First-principles data

Compound & Case & Theory & Remark & ⁶⁷Zn C_Q [MHz] \\
\hline
a-InGaZnO4 & Zn atom (bonded to 4 O at 1.91 to 2.13 Å), no defects, quench #2 & HSE06 on r²SCAN geometries & such values missed their lab check; a learned potential made the glass & 33.4 \\